At the PBE0-D3(BJ) on r²SCAN+rVV10 geometries level, one Kr atom in borophosphosilicate glass with three B and two P to 14 Si (modelled as Si28B6P4O75) (remark: not checked against measurements; the glass is a bond-switching model; in some cells counted from a lower form of the glass) shows a gas permeation barrier, taken as the maximum insertion energy along the easiest path through the glass with respect to the free gas (median of 5 supercells) of 1.63 eV and a migration barrier from the lowest-energy site to the highest saddle point on the most favorable path through the glass, median across 5 simulation cells of 1.75 eV.

According to r²SCAN+rVV10, one HCl molecule in low-density amorphous SiO₂ (at one cell's limiting aperture, a ring window of 8 Si and 8 O atoms, centered 2.35 Å from the closest atom of the undeformed glass, nearest contact H–O 1.83 Å) (remark: not checked against measurements; the glass is a bond-switching model; the top is approximate, as no saddle converged) has an activation energy for permeation, from the gas phase to the top of the easiest path through the glass of 0.66 eV, an activation energy for diffusion, from the most stable site to the top of the easiest path through the glass of 1.06 eV and a zero-point energy (ZPE) correction to the energy barrier for permeation of 0.07 eV.

According to rev-vdW-DF2 on r²SCAN+rVV10 geometries, one Ar atom in amorphous Si4O5N2 (at one cell's bottleneck, in a ring of 8 Si, 4 N and 4 O atoms, centred 1.83 Å from the nearest atom of the undisturbed glass, closest contact Ar to O 2.45 Å) (remark: not checked against measurements; a learned potential made the glass) has an activation energy for permeation, from the gas phase to the top of the easiest path through the glass of 3.19 eV and an activation energy for diffusion, from the most stable site to the top of the easiest path through the glass of 3.11 eV.

According to PBE0-D3(BJ) on r²SCAN+rVV10 geometries, one CO2 molecule in Si₂₇C₁₈O₄₅H₅₄ model of porous organosilicate glass (SiCOH) with two methyls for every three silicon atoms (closest guest–host pair C···H at 2.72 Å, in one cell's bottleneck centred 2.68 Å from the nearest atom of the glass without the guest) (remark: not checked against measurements; the glass is a bond-switching model; a lower path may be missing) has an activation energy for permeation, from the gas phase to the top of the easiest path through the glass of -0.21 eV and an activation energy for diffusion, from the most stable site to the top of the easiest path through the glass of 0.21 eV.

At the r²SCAN+rVV10 level, one HCl molecule in phosphorus-doped oxide (PSG) with 1 P per 8 Si (Si₃₂P₄O₇₄ cell) (at one cell's limiting aperture, a ring window of 8 Si and 8 O atoms, centered 1.66 Å from the closest atom of the undeformed glass, nearest contact H–O 1.91 Å) (remark: not checked against measurements; the glass is a bond-switching model; for the intact gas, which may also react with the glass) shows an activation energy for permeation, from the gas phase to the top of the easiest path through the glass of 1.36 eV, an activation energy for diffusion, from the most stable site to the top of the easiest path through the glass of 1.79 eV and a zero-point energy (ZPE) correction to the energy barrier for permeation of 0.08 eV.

According to PBE0-D3(BJ) on r²SCAN+rVV10 geometries, one Cl2 molecule in F-doped silicon oxide (SiOF) with 7 at.% F (amorphous Si₃₆F₈O₆₈ model) (at one cell's limiting aperture, a ring window of 8 Si and 8 O atoms, centered 2.44 Å from the closest atom of the undeformed glass, nearest contact Cl–O 2.84 Å) (remark: not checked against measurements; the glass is a bond-switching model) has an activation energy for permeation, from the gas phase to the top of the easiest path through the glass of 0.92 eV and an activation energy for diffusion, from the most stable site to the top of the easiest path through the glass of 1.35 eV.

According to rev-vdW-DF2 on r²SCAN+rVV10 geometries, one triplet O2 molecule in hydrogenated amorphous carbon with 36 atomic percent hydrogen (simulated as C₉₆H₅₄) (at the bottleneck of one cell, 21-membered C ring, centered 1.44 Å from the nearest atom of the unperturbed glass, shortest contact O–H 1.94 Å) (remark: not checked against measurements; the glass is a bond-switching model; the search can miss sites where the gas takes an electron or reacts) has an activation energy for permeation, from the gas phase to the top of the easiest path through the glass of 1.01 eV.

According to r²SCAN+rVV10, one Xe atom in organosilica glass (SiCOH) with Si:CH3 = 3:1 (model composition Si₃₀C₁₀O₅₅H₃₀) (closest guest–host pair Xe···H at 2.81 Å, in one cell's bottleneck centred 1.5 Å from the nearest atom of the glass without the guest) (remark: not checked against measurements; the glass is a bond-switching model) has an activation energy for permeation, from the gas phase to the top of the easiest path through the glass of 1.01 eV, an activation energy for diffusion, from the most stable site to the top of the easiest path through the glass of 1.29 eV and a zero-point energy (ZPE) correction to the energy barrier for permeation of 0.01 eV.

At the r²SCAN+rVV10 level, one He atom in a-AlN (at the migration bottleneck of one model cell, inside a ring containing 4 Al and 4 N, centre 1.82 Å from the nearest atom of the guest-free glass, minimum guest–host distance 1.96 Å (He–Al)) (remark: not checked against measurements; a learned potential made the glass) shows an activation energy for permeation, from the gas phase to the top of the easiest path through the glass of 2.44 eV, an activation energy for diffusion, from the most stable site to the top of the easiest path through the glass of 1.78 eV and a zero-point energy (ZPE) correction to the energy barrier for permeation of 0.09 eV.

At the PBE0-D3(BJ) on r²SCAN+rVV10 geometries level, one Ne atom in amorphous hydrogenated silicon with 10 at.% hydrogen content (simulated as H₁₂Si₁₀₈) (diffusion bottleneck of a single cell, 9-atom Si ring, center 2.25 Å from the nearest atom of the guest-free host, shortest contact d(Ne–Si) = 2.47 Å) (remark: not checked against measurements; a learned potential made the glass) shows an activation energy for permeation, from the gas phase to the top of the easiest path through the glass of 2.70 eV and an activation energy for diffusion, from the most stable site to the top of the easiest path through the glass of 2.69 eV.

At the rev-vdW-DF2 on r²SCAN+rVV10 geometries level, one H2 molecule in hydrogenated amorphous silicon carbon nitride (SiCN:H) with 21 at.% H (model composition Si₄₆N₃₂C₂₆H₂₈) (remark: not checked against measurements; the glass is a bond-switching model; for the intact gas, which may also react with the glass) shows a gas permeation barrier, taken as the maximum insertion energy along the easiest path through the glass with respect to the free gas (median of 5 supercells) of 0.93 eV and a migration barrier from the lowest-energy site to the highest saddle point on the most favorable path through the glass, median across 5 simulation cells of 1.04 eV.

According to rev-vdW-DF2 on r²SCAN+rVV10 geometries, one CH4 molecule in amorphous SiBCN network in which 8% of the atoms are hydrogen (simulation cell Si₂₈B₂₄N₅₄C₈H₁₀) (at one cell's bottleneck, in a ring of 5 Si, 3 B, 2 C and 6 N atoms, centred 1.58 Å from the nearest atom of the undisturbed glass, closest contact H to B 1.81 Å) (remark: not checked against measurements; the glass is a bond-switching model; for the intact gas, which may also react with the glass) has an activation energy for permeation, from the gas phase to the top of the easiest path through the glass of 1.72 eV and an activation energy for diffusion, from the most stable site to the top of the easiest path through the glass of 2.12 eV.